Calculated properties

- amorphous In-Zn mixed oxide with a molar In-to-Zn ratio of 1:5, Zn atom (bonded to 4 O at 1.93 to 2.00 Å), defect-free, quenched sample 4: LAK on r2SCAN geometries (remark: such values missed their lab check; a learned potential made the glass; the sign means little, as η is near 1) QCC C_Q for Zn-67 -16.7 MHz
- orthorhombic-phase Hf0.5Zr0.5O2 with TiN(111) top and bottom electrodes and 5.6 O atoms added per nm², O atom (bonded to 2 Hf at 2.01 to 2.63 Å, 1 Zr at 2.13 Å and 1 La at 2.26 Å; bonded to the added La; 4.0 Å into the orthorhombic Hf0.5Zr0.5O2 from the electrode's outer plane that the polarization points away from) at La on Zr's site (2.9 Å into the orthorhombic Hf0.5Zr0.5O2 from the electrode's outer plane that the polarization points away from) in a stack: LAK ΔSCF on r2SCAN geometries (remark: atoms' shifts narrowly missed their lab check; one small model of the interface; the oxide has a head-to-head domain wall) change in the same atom's O 1s binding energy on introducing the defect -0.32 eV
- first intermediate of HF-assisted hydrolysis of the Si-O bond of the SiO2 cluster model Si(OH)2F-OSi(OH)3 in aqueous solution, 3 further explicit waters, etchant at 1 mol/L, associative path; at this point: adduct: ωB97M-V/SMD//B3LYP-D4 Wiberg bond order (WBO) of the silicon–oxygen bond to the leaving group 0.56, IAO atomic charge at the Si centre 1.93 e, IAO charge on the leaving O -1.05 e
- breakdown of Zn(C2H5)2 already adsorbed on nickel (111) into Zn(C2H5)* and C2H5*: harmonic transition-state theory on RPBE//rev-vdW-DF2 (remark: it probably has a faster way to split; no saddle, as the path falls straight to the products; the reactant is unbound in this method, so this means little) 200 °C forward rate constant, log10(k/s⁻¹) 10.4, 300 °C forward rate constant, log10(k/s⁻¹) 10.7, 400 °C forward rate constant, log10(k/s⁻¹) 10.8
- diamond-cubic Ge (Fd-3m), P on Ge's site next to S on Ge's site, at the measured lattice, charge +1, C3v symmetry, local vibrational mode: the highest of 2, 2-fold degenerate: RPBE harmonic wavenumber for a supercell of 64 lattice sites with single-k-point sampling 348 cm-1
- Ta(NtBu)(NEt2)3 adsorbed on bare Ti(0001), coverage 0.64 per nm², intact: r2SCAN+rVV10 (remark: the slab's magnetism is unchecked; the slab's magnetism is probably much exaggerated; at best metastable, as a reacted form is lower in r2SCAN+rVV10; some Bader basins are ill defined) net atoms-in-molecules (Bader) charge on the adsorbate -2.17 e
- 4H-SiC, Au_Si center, 4H polytype, charge -1, spin 1, on the hexagonal site of Si, about Cs symmetry, nucleus: C with 4 Si at 1.87 to 1.89 Å, 4.78 Å from the atom with the most spin, mean of 2 alike: r2SCAN on HSE06 geometries (remark: the ground state is unsure; in a test radical the isotropic part was over 25% off the all-electron value) carbon-13 contact hyperfine coupling 9.76 MHz, ¹³C anisotropic hyperfine parameter b (A∥ = a + 2b) 1.81 MHz
- gas-phase dissociative ionization e⁻ + AsMe2(NiPr2) → AsMe(NiPr2)⁺ + CH3 + 2 e⁻: r2SCAN-D4//ωB97X-D3(BJ) (remark: not checked against measurements) thermodynamic energy threshold E_thr at 0 K 8.44 eV
- (2×1)-O on W(110), 0.5 ML, threefold hollow adsorption, band of the C-H stretch of CH3 bonded to N (the lower in wavenumber of 2 such; one mode per cell) at the reacting site after the step SiMe3(NMe2) → SiMe3* + NMe2*, 1.1 nm² cell: DFT-PBEsol (remark: not checked against measurements; the product may have lower forms) infrared intensity I⊥ (per cell, field perpendicular to the surface plane) 2.9 km/mol
- HfSiO4 (I41/amd), Ti on Hf's site next to a vacancy of Si, in its lowest form at each charge: DFT-HSE06 (remark: the supercell may bias an open shell's anisotropy; not checked against measurements) change in defect formation energy at -1.5% volumetric strain under hydrostatic deformation, charge state -3, Fermi level at the VBM 132 meV, change in defect formation energy at +1.5% volumetric strain under hydrostatic deformation, charge state -3, Fermi level at the VBM -180 meV, E_form(ε_biax = -2%) − E_form(ε_biax = 0), (001) plane, q = -3, EF = EV 12 meV, E_form(ε_biax = +2%) − E_form(ε_biax = 0), (001) plane, q = -3, EF = EV -252 meV, formation enthalpy change of the defect in charge state -3 with uniaxial loading along [100] to -1% strain, preferred orientation, Fermi energy at the valence-band edge 9 meV, formation enthalpy change of the defect in charge state -3 with uniaxial loading along [100] to +1% strain, preferred orientation, Fermi energy at the valence-band edge -49 meV
- As_2O≡Ga• defect near the interface of Al2O3 on cation-ended In0.5Ga0.5As(001), 0.5 Å into the In0.5Ga0.5As from interface 1, the upper cation-terminated (001) face of In0.5Ga0.5As against Al2O3, total charge 0, reaction: Ga• + HF → Ga-F + H: LC-ωPBE (remark: one path at one site in one model; the released atom ends up bonded, not free; an end point may not be fully relaxed; more than one step, with one saddle converged; the path dips below its start; the reactants have a lower arrangement; not checked against measurements) forward barrier height 0.56 eV
- reaction Ir(acac)(CO)2(g) + 27/4 O2(g) → Ir(s) + 7 CO2(g) + 7/2 H2O(g), acac: acetylacetonate: r2SCAN+rVV10//rev-vdW-DF2 (remark: this method missed its lab check, putting depositions too far uphill) ΔEel for the reaction -28.27 eV, Gibbs free energy change at 200 °C for gaseous reactants and products each at 1 bar -29.67 eV, Gibbs free energy change at 300 °C for gaseous reactants and products each at 1 bar -29.98 eV, Gibbs free energy change at 400 °C for gaseous reactants and products each at 1 bar -30.30 eV
- Ti3SiC2 (P6_3/mmc), Pt_Si center: PBEsol on r2SCAN geometries (remark: not checked against measurements) Pt impurity formation energy, referenced to bulk Pt and bulk Si 0.40 eV
- clean Si0.75Ge0.25(001)-2×1, strained to the lattice of Si (−1.0%), reaction N (adatom) + Si (top layer) → N (top layer) + Si (adatom) (an adatom's exchange into the top layer), 2.36 nm² cell: transition-state theory on r2SCAN+rVV10 (remark: not checked against measurements; may be too high, as neighbouring dimers tilt alike at a saddle; one random arrangement of the alloy) log k (base 10, s⁻¹), 400 °C 6.4, log k (base 10, s⁻¹), 600 °C 7.9, log k (base 10, s⁻¹), 800 °C 8.9, log k (base 10, s⁻¹), 1000 °C 9.5
- amorphous Ga2O3, Ga atom (bonded to 4 O at 1.85 to 1.89 Å), defect-free, quenched sample 5: LAK on r2SCAN geometries (remark: such values missed their lab check; a learned potential made the glass; the sign means little, as η is near 1) ⁷¹Ga QCC (C_Q) 17.3 MHz
- dimerized (100) face of Si0.5Ge0.5, each dimer carrying OH on its silicon atom and H on its germanium atom, with the OH groups zigzagging from side to side along the row, Ru atom (in O3Ru; bonded to 3 O, and to Ge of the surface) of reacted RuO4 (split into O2Ru (on Ge and Si), O (on Si) and O (on Ge and Si)), coverage 0.82 per nm²: PBEsol ΔSCF on r2SCAN+rVV10 geometries (remark: its lab check passed, but had no case like this; one random arrangement of the alloy; its calibration, in a metal, may not carry over; other products may be lower; less sure, as electrons probably drifted into a level that the hole pulls down; less sure for a transition metal in a compound) binding energy Eb of the ruthenium 3d5/2 level with respect to the vacuum level of the surface without adsorbates (calibrated to one measured line) 285.49 eV
- polar orthorhombic (Pca21) Hf0.5Zr0.5O2 with Ge on 6.25% of the cation sites and Ti on 6.25% of the cation sites, stress-free, one quasi-random Hf14Zr14Ge2Ti2O64 cell, uniform polarization reversal with oxygen crossing the cation planes, through Pbcm: DFT-r2SCAN (remark: the same calculation in r2SCAN+rVV10 missed its lab check; real films switch at far lower fields) intrinsic Ec from the steepest slope of the path (forward) 16.2 MV/cm, intrinsic coercive field from max. dE/dP along the path, backward switching 16.7 MV/cm
- clean m-ZrO2(-111), N atom (bonded to 2 C and Si) of intact adsorbed SiH2(NEt2)2, coverage 0.75 per nm²: r2SCAN+rVV10 interatomic distance between bonded N and C atoms 1.46 Å, interatomic distance between bonded N and Si atoms 1.73 Å, vertical distance above the highest heavy atom of the adsorbate-free surface 2.4 Å
- reaction SiHCl3* → SiHCl2* + Cl* on Si-terminated Mo3Si(110) precovered with 3.0 CO per nm², 1.35 nm² cell: optB88-vdW//rev-vdW-DF2 (remark: the same calculation in rev-vdW-DF2 missed its lab check on clean surfaces' barriers; any barrier to entering the layer is left out; DFT didn't follow the whole path) TS energy vs. gas-phase reactant -0.53 eV
- bilayer of MoSSe (Se-Mo-S from the bottom) on MoSSe (S-Mo-Se from the bottom) with its upper layer shifted 1/6 of the cell's long diagonal from AbA AbA stacking, under a vertical pressure of 4 GPa, sites lettered from the bottom, anions in capitals, AbA BcB is at 1/3: r2SCAN+rVV10 (remark: not checked against measurements) enthalpy relative to AbA BcB stacking 110.11 meV per unit cell, interlayer distance between facing atomic planes 3.249 Å, potential step (top vacuum minus bottom vacuum) -14.8 mV
- Ag substituting for Ti in amorphous Ru50Ti50, mean over sites: RPBE on r2SCAN geometries (remark: not checked against measurements; a learned potential made the glass; only 1 site gave a value) formation energy of the substitutional atom, bulk Ag and Ti references 1.69 eV
- the reaction (CH3)2NNH2* → CH3N(CH2)NH2* + H* on Ru(0001) precovered with 1.9 (MeCp) per nm², 1.59 nm² cell: r2SCAN+rVV10//rev-vdW-DF2 (remark: the same calculation in rev-vdW-DF2 missed its lab check on clean surfaces' barriers; the clean surface's cell may differ in width) TS energy shift, covered minus clean surface, gas-referenced 0.61 eV
- bare bixbyite In2O3(111), intact adsorbed EtOH, coverage 0.56 per nm²: r2SCAN on r2SCAN+rVV10 geometries ΔE_vac (adsorbate-covered minus adsorbate-free surface) -0.41 eV
- a-InGaZnO (In:Ga:Zn = 2:3:1), O atom (bonded to 3 In at 2.08 to 2.14 Å), defect-free, quenched sample 7: LAK on r2SCAN geometries (remark: such values missed their lab check; a learned potential made the glass) ¹⁷O quadrupole coupling C_Q (eQV_zz/h) 4.04 MHz
- single C atom interacting with a perfect free-standing graphene monolayer: r2SCAN+rVV10 (remark: bonds of the sheet break open; the atom probably desorbs more easily than it passes; changing places with one of the sheet's atoms may be far easier; changing places with one of the sheet's atoms is probably far easier) zero-point energy correction to the permeation barrier from the adsorption site 0.04 eV
- a 3-atom Cu cluster on Si(111), with one CH3 on each top Si atom, lowest form found, unreacted with the surface: r2SCAN+rVV10 (remark: this method missed its lab check; may include a change of the surface itself; an atom lies within the surface; the lowest form lies wholly beneath the top layer; a much lower form may have been missed; rests on an intact structure that is metastable against reacting with the surface; the flat form may be barely stable, or a saddle; the flat form isn't level) excess energy per atom relative to the bulk metal 1.78 eV, E_bind per atom, free-atom reference (positive = stable) 2.36 eV
- aqueous scission of the silicon–nitrogen bond in Si(NH2)3-N(CH3)SiH3 (a molecular model for SiCN) by HF in the presence of H3O⁺, 3 further explicit waters, etchant at 1 mol/L, its parts already together, associative path: PBE0-D3(BJ)/SMD//B3LYP-D4 (remark: this method missed its lab check; no saddle was found, so a constrained structure stands in for it) Gibbs energy of activation Δ‡G for TS1 measured from the isolated reactants (formation of the Si-O bond, 25 °C) -31.8 kJ/mol
- corundum (Al2O3), S_O center, charge +4, S relaxed off the site, like an interstitial beside a vacancy, no free-carrier scattering, averaged over directions: PBEsol (partly with r2SCAN force constants) + T-matrix and Boltzmann transport (remark: the same calculation in r2SCAN missed its lab check on dopants that give free carriers; the defect's scattering is probably a little low) phonon thermal conductivity at 300 K and a defect density of 1 × 10¹⁷ cm⁻³ 36.4 W/mK, lattice thermal conductivity κL (300 K, 1e18 defects/cm³) 36.1 W/mK, lattice thermal conductivity (LTC) with 1 × 10^19 defects/cm^3 at T = 300 K 33.7 W/mK, phonon thermal conductivity at 300 K and a defect density of 1 × 10²⁰ cm⁻³ 22.5 W/mK, phononic thermal conductivity at 300 K with 1 × 10²¹ defects per cubic centimetre 9.59 W/mK
- SiI3OC(CH3)(CHC(CH3)(O)) adsorbed on Ni/Si-terminated NiSi(010) (axes b < a < c): detailed balance with unit sticking on optB88-vdW//rev-vdW-DF2 (remark: the same calculation in rev-vdW-DF2 missed its lab check on binding energies; a lower, chelated state may have been missed) log10 of the desorption rate constant in s⁻¹ at 200 °C -9.6, log10 of the desorption rate constant in s⁻¹ at 300 °C -4.3, log10 of the desorption rate constant in s⁻¹ at 400 °C -0.6
- Mo (Im-3m), Ta_Mo + N_i defect complex, 108-site supercell: RPBE on rescaled r2SCAN geometries (remark: not checked against measurements; only an order of magnitude, with no vibrational entropy) log₁₀ Keq for the pairing reaction X + Y ⇌ XY at 100 °C (dilute limit, concentrations normalized per host atom) 3.8, log₁₀ Keq for the pairing reaction X + Y ⇌ XY at 400 °C (dilute limit, concentrations normalized per host atom) 2.4
- second intermediate in the aqueous cleavage of the Si-Sb bond of SiF3-SbH2 (a cluster model of antimony-doped silicon) by HF2⁻, 3 further explicit waters, etchant at 1 mol/L, associative path; at this point: adduct: B3LYP-D4/C-PCM Si–Sb(leaving group) distance 2.727 Å
- short-circuited Ta(110)/wurtzite Ga0.67Sc0.33N(0001)/Ta(110) capacitor, 8 cation planes thick, ordered alloy with zigzag chains of the rarer cation, bcc Ta strained to fit the film, single domain: PBEsol on r2SCAN+rVV10 geometries (remark: not checked against measurements; the electrode is strained by up to 6.4%; an interface reacted; rough, as the potential in the film isn't linear) E⊥ in the film (normal to the film plane, negative if opposing P) -0.6 MV/cm